Calculated properties

[DD-PBE0 on HSE06 geometries] GaN (gallium nitride), Li interstitial defect adjacent to a Ca dopant on a Ga site, charge +1, spin 1/2, about Cs symmetry, nucleus: Ga with 4 N at 1.93 to 1.95 Å, 4.6 Å from the atom with the most spin, mean of 2 alike (remark: the isotropic part lacks core polarization): ⁶⁹Ga isotropic hyperfine coupling = -6.21 MHz, ⁶⁹Ga anisotropic hyperfine parameter b (A∥ = a + 2b) = 3.71 MHz
[RPBE//r2SCAN+rVV10] hydroxylated monoclinic HfO2(-111), with 2.3 terminal OH and 2.3 bridging OH per nm², reaction O-H* + O-Mg(C5H5)* → (O)2Mg* + CpH (later ligand exchange; following O-H* + MgCp2 → O-Mg(C5H5)* + CpH; the grafted Mg is bonded to two O and one OH of the surface), 1.31 nm² cell (remark: not checked against measurements): energy of the separated products relative to the initial state = 1.39 eV, reaction energy to the adsorbed products, before desorption = 0.89 eV, E_des of the gas-phase product = 0.49 eV
[RPBE//r2SCAN+rVV10] Si(100)-(2×1), with one Cl on each dimer atom, etch step (*Si)2(*SiCl)SiCl + Br(g) → Si-Br-Si, with the radical bridging the two atoms whose bond has parted (Br• breaking the Si-Si dimer bond), 1.18 nm² cell (remark: not checked against measurements; without the halogen atom's spin-orbit coupling): initial-state adsorption energy E_ads (negative values indicate binding) = -0.01 eV
[DFT (PBEsol)] (101)-oriented alpha-cristobalite SiO2 with 4.9 Q3 Si-OH surface sites per nm², band of the scissor of NH2 bonded to Hf (one mode per cell) at the reacting site after the step O-HfI3* + NH3 → O-HfI2(NH2)* + HI (earlier: HfI4 binds at O-H and loses I as HI), 1.6 nm² cell (remark: such values missed their lab check in r2SCAN+rVV10; another conformer than in r2SCAN+rVV10; the product may have lower forms): harmonic frequency = 1458 cm^-1
[HSE06 hybrid DFT] interstitial H near the interface of nitrided SiO2 on Si(110), 0.5 Å into the amorphous SiO2 from interface 1, bonded to 1 N at charge +1, bonded to 1 Si at charge -1, Fermi level at the VBM of Si, against H2 molecules (remark: one site in one model; the H stays a proton, with its electrons on the stack's own atoms; not checked against measurements): E_form(q = 0) = 1.20 eV
[HSE06 ΔSCF] non-crystalline HfO2 layer over a non-crystalline InGaZn4O7 underlayer, O atom (bonded to 1 H at 1.00 Å, 2 Zn at 2.04 to 2.05 Å and 1 In at 2.14 Å; bonded to the added H; 2.2 Å into the amorphous InGaZn4O7 from the interface) at an O vacancy with added 2 H (charge +4; 2.0 Å into the amorphous InGaZn4O7 from the interface) in a stack (remark: atoms' shifts narrowly missed their lab check; one small model of the interface; includes a wider rearrangement of the stack; the passivant doesn't stay bonded at the defect): O 1s CLS vs. mean BE inside defect-free a-InGaZn4O7 = 2.05 eV
[optB88-vdW//rev-vdW-DF2] the reaction Ni(CH2CHCH)(Cp)* → Ni(Cp)* + CH2CHCH* on Ni/Si-terminated NiSi(010) (axes b < a < c) (remark: this method puts whole depositions too far uphill; an adsorbate's ring lies on the surface, and has nearly left its metal): reaction energy with each species adsorbed separately = -0.82 eV
[BEEF-vdW on rev-vdW-DF2 geometries] bare (1-102)-oriented α-Al2O3 substrate, ordered monolayer of the amine C10H6F17N (R-NH2 → RNH2*, R = 1H,1H,2H,2H-perfluorodecyl) (remark: not checked against measurements; a small difference, which magnifies errors): grafting energy per additional molecule between grafting densities of 2.05 and 2.74 nm⁻² (negative = favourable) = -2.3 eV, grafting energy per additional molecule between grafting densities of 2.74 and 3.08 nm⁻² (negative = favourable) = -2.3 eV
[HSE06 on r2SCAN geometries] ZnSe (F-43m) with N on 3.12% of the Se sites (6.9×10²⁰ cm⁻³), periodic array of neutral dopants, at the undoped r2SCAN lattice, no spin-orbit coupling (remark: not checked against measurements): folding-corrected band slope dE/dk at the Fermi surface relative to the undoped band's = 0.97, Fermi-surface spectral weight of the unfolded band = 95 %, fraction of the band's weight on nitrogen at the Fermi surface = 2.3 %, pre-doping band weight on the replaced atom at E_F = 2.5 %
[HISS] O interstitial near the amorphous Al2O3/amorphous InGaZnO4 interface, 4.4 Å into the amorphous InGaZnO4 from interface 1, bonded to 2 O at charge +2, bonded to 2 Ga + 1 Zn at charge -2, Fermi level at the VBM of amorphous InGaZnO4, against O2 molecules (remark: one site in one model; includes a wider rearrangement of the stack; its depth differs with its charge; not checked against measurements): E_form(q = +2) = -2.13 eV
[HSE06 hybrid DFT] luzonite Ga3AlAs4, Ni interstitial defect, an ordered alloy: Ni–As nearest-neighbour bond length for charge +1 = 2.34 Å
[HSE06-D3(BJ)//r2SCAN+rVV10] β-Si3N4(0001) with surface group densities of 6.0 nm⁻² for OH and 6.0 nm⁻² for NH, etch step (*N)2(*NH)Si(OH) + HF(g) + NH3(g) → (*N)2SiF(OH)···*NH2 + NH3(g) (HF adding across the Si-N back bond (to *NH), with NH3 as the proton's relay), 1.50 nm² cell (remark: not checked against measurements; the surface is metastable, as it has a lower form): overall reaction energy (isolated reactants to isolated products) = 0.51 eV, E(adsorbed products) − E(separated reactants) = -0.18 eV, desorption energy E_des of the volatile product = 0.69 eV